Sr2NI (space group #194)
functional: r²SCAN+rVV10
number of electrons in occupied 2p states per N atom: 4.8
occupied N 2p band centre relative to the VBM: -0.33 eV
number of electrons in occupied 5p states per I atom: 5.7
occupied I 5p band centre relative to the VBM: -3.33 eV

FeMn2Nb3 (space group #123)
functional: r2SCAN
fractional change in magnetic moment per fractional change in volume: 2.41
K: 211 GPa

MnPt5Sn (space group P4/mmm)
functional: r2SCAN
bare intraband plasma frequency ħω_p: 5.28 eV
minimum Drude plasma frequency over polarization directions: 4.56 eV
lowest-energy plasmon: 21.13 eV
quasi-static Q_LSPR (−ε1/ε2) at 633 nm: 0.16
solar absorptance αs (opaque): 35 %
daylight transmission at 10 nm thickness: 15 %

Mg2FeH6 (space group Fm-3m)
functional: HSE06
theoretical minimum direct band gap: 4.25 eV
theoretical E_gap with SO coupling: 4.22 eV

Au5Ag4Pd (space group #2)
functional: r2SCAN
free-carrier plasma frequency: 7.27 eV
rms electron group velocity at EF: 11.2 ×10⁵ m/s
ρλ: 10.7 ×10⁻¹⁶ Ω m²
plasma frequency along the direction where it is lowest: 7.17 eV
ωp,max: 7.34 eV
ρλ along the most favorable axis: 10.4 ×10⁻¹⁶ Ω m²

Ca2TiWO6 (space group P21/c)
functional: r²SCAN+U
mean W spin moment together with the spin it induces in its surroundings: 2 μB

Ir6VTi (space group #123)
functional: r2SCAN
theoretical electronic band gap: 0.00 eV

AgCu7 (space group #139)
functional: r2SCAN
ε″ (interband, 3 eV): 6.3
ε″ (interband, 5 eV): 6.3

PtPdSb (space group #62)
functional: r2SCAN
bare intraband plasma frequency ħω_p: 4.76 eV
minimum Drude plasma frequency over polarization directions: 3.59 eV
lowest-energy plasmon: 16.15 eV
quasi-static Q_LSPR (−ε1/ε2) at 633 nm: 0.15
solar absorptance αs (opaque): 40 %
daylight transmission at 10 nm thickness: 30 %

Bi3Ba (space group #12)
functional: r²SCAN+rVV10
D(EF) with spin-orbit interaction: 0.22 per eV per atom

Zr2P2O12S (space group #9)
functional: r2SCAN
compression modulus: 76 GPa

CrN2H6F3 (space group #12)
functional: r²SCAN+SOC
magnetic anisotropy energy density: 0.044 MJ/m³
MCA energy: 0.027 meV per magnetic atom

PtSr2I (space group #11)
functional: HSE06
theoretical E_gap with SO coupling: 0.00 eV

InAu6Ba2Si (space group #166)
functional: r2SCAN
Fermi-level DOS projected onto Ba 5d orbitals (per eV per Ba atom): 0.48
Fermi-level DOS projected onto Au 5d orbitals (per eV per Au atom): 0.068
Fermi-level DOS projected onto In 5s orbitals (per eV per In atom): 0.063
Fermi-level DOS projected onto In 5p orbitals (per eV per In atom): 0.48
Fermi-level DOS projected onto Si 3p orbitals (per eV per Si atom): 0.39

LuNa3Si2O7 (space group #176)
functional: r2SCAN
average QTAIM charge of Na: 0.88 e
average QTAIM charge of Lu: 2.26 e
average QTAIM charge of Si: 3.31 e
average QTAIM charge of O: -1.65 e

PbLiNa2Br5 (space group #36)
functional: r²SCAN+rVV10
Li–Br nearest-neighbor distance: 2.42 Å
Na–Br nearest-neighbor distance: 2.89 Å
Pb–Br nearest-neighbor distance: 3.00 Å